| Compound | Symmetry | Functional | Mean density of states in a window of roughly ±0.2 eV centred on E$_F$ [states/eV per atom] | Average Fermi velocity [10⁵ m/s] | Energy per atom referenced to the P1 structure [meV per atom] |
|---|---|---|---|---|---|
| TeS | P6$_3$/mmc | TM | 0.560 | 7.963 | 272.6 |